Simulation summary

1. 4H-SiC in P63mc, B on Si's site next to O on C's site, 4H polytype, charge +1, Cs symmetry: RPBE at r2SCAN's lattice average B–C bond length over 3 bonds to the defect B 1.631 angstrom, average O–Si bond length over 3 bonds to the defect O 1.858 angstrom